Computed values

1. dissociation of adsorbed Si2H6 into 2 adsorbed SiH3 on Mo(110) at a Cl precoverage of 8.9 nm⁻², 1.12 nm² cell: RPBE//rev-vdW-DF2 (remark: the layer rearranges into a higher form than its reference, and a lower one may exist; any barrier to entering the layer is left out; only an estimate, as no saddle converged) energy of the transition state relative to the gas-phase reactant 2.71 eV
2. (CH3)2NNH2(ads) → CH3N(CH2)NH2(ads) + H(ads) on Rh(111) at a CH2CHCH2 precoverage of 3.0 nm⁻², 1.01 nm² cell: rev-vdW-DF2 (remark: this method missed its lab check on clean surfaces' barriers; the barrier may be too high, as the path starts above the reactants' lowest state; the layer rearranges into a higher form than its reference, and a lower one may exist; any barrier to entering the layer is left out) energy of the transition state relative to the gas-phase reactant 0.00 eV